DFT results

K$_2$NaIrH$_6$ (space group Fm-3m)
functional: DFT-PBEsol
lowest zone-center optical phonon frequency (negative if imaginary): 123.3 cm-1

ZrNiB4 (space group Cmmm)
functional: DFT-PBEsol
lowest zone-center optical phonon frequency (negative if imaginary): 158.6 cm-1

AgNi$_2$GaF$_8$ (space group Cmmm)
functional: DFT-PBEsol
lowest zone-center optical phonon frequency (negative if imaginary): 44.09 cm-1

Ag3Cu2 (space group P4mm)
functional: PET-MAD-S 1.6 (machine-learned potential)
lowest zone-center optical phonon frequency (negative if imaginary): 41.43 cm-1

PdAu$_3$Sn$_6$ (space group P2$_1$/c)
functional: DFT-PBEsol
lowest zone-center optical phonon frequency (negative if imaginary): 19.16 cm-1

CrTaC$_2$ (space group P4/mmm)
functional: MACE-MPA-0 (machine-learned potential)
lowest zone-center optical phonon frequency (negative if imaginary): -132.8 cm-1

Ba2MgAl2As4 (space group C2/m)
functional: MACE-MPA-0 (machine-learned potential)
lowest zone-center optical phonon frequency (negative if imaginary): 40.71 cm-1

TaAsTe (space group Immm)
functional: PET-OMAD-S (machine-learned potential)
lowest zone-center optical phonon frequency (negative if imaginary): 82.18 cm-1

CsScS$_2$ (space group R3m)
functional: PET-OMat-S (machine-learned potential)
lowest zone-center optical phonon frequency (negative if imaginary): 66.30 cm-1

Y$_4$AsTe$_3$ (space group I4/mmm)
functional: DFT-PBEsol
lowest zone-center optical phonon frequency (negative if imaginary): 44.41 cm-1

AgZnGaTe$_3$ (space group Cm)
functional: MACE-MPA-0+D3(BJ) (machine-learned potential)
lowest zone-center optical phonon frequency (negative if imaginary): 30.53 cm-1

TiMo$_2$NbC$_4$ (space group C2/m)
functional: PET-OMAD-S (machine-learned potential)
lowest zone-center optical phonon frequency (negative if imaginary): 71.65 cm-1